Simulation summary

At the GLLB-SC level, BaSrHf2O6 (P4/mmm) (-2% biaxial strain in the (001) plane) shows a conduction-band effective mass of 0.55 mₑ.
At the DFT-PBEsol level, Y2Mn2O7 (Fd-3m) (-1% biaxial strain in the (110) plane) (remark: doubtful) shows a conduction-band effective mass of 0.67 mₑ.
At the DFT-PBE level, YAl3InN5 (Imm2) shows a conduction-band effective mass of 0.44 mₑ.
According to DFT-PBE, ordered W0.5Mo0.5SSe (P3m1) (at a pressure of 1.5 GPa) has a conduction-band effective mass of 0.51 mₑ.